## bare Ru(0001) slab, surface Ru atom (bonded to H and 9 Ru; level with the adsorbate-free surface's top heavy atom; one of 2 alike) beside the adsorbed product of the step BH3 → BH2* + H*, adsorbed at an areal density of 0.99/nm²
r2SCAN ΔSCF on r2SCAN+rVV10 geometries results
remark: its lab check passed, but had no case like this; the product may have lower forms
core-level Ru 3d5/2 binding energy (from the Fermi level, calibrated to one measured line): 279.70 eV
core-level Ru 3d5/2 binding-energy shift (relative to the substrate's own line): -0.29 eV
initial-state part of the Ru 3d5/2 shift (relative to the substrate's own line): -0.23 eV
final-state (screening) part of the Ru 3d5/2 shift (relative to the substrate's own line): -0.06 eV